Computed values

crystal & system & functional & remark & length of the shortest gallium–oxygen bond [angstrom] & longest Ga–O bond [angstrom] \\
\hline
InGaZnO₄ (amorphous, 6.9 surface OH per nm²) & surface Ga atom (bonded to 4 O; 4.7 Å below the adsorbate-free surface's top heavy atom) beside the adsorbed product of the step O-Sn(OMe)3* + H2O → O-Sn(OH)(OMe)2* + MeOH (earlier: Sn(OMe)4 monomer binds at O-H and loses OMe as MeOH), adsorbate coverage of 0.86 per nm² & r2SCAN+rVV10 & one small patch, and a learned potential made the glass; the surface is metastable, as it has a lower form; the product may have lower forms & 1.86 & 1.88 \\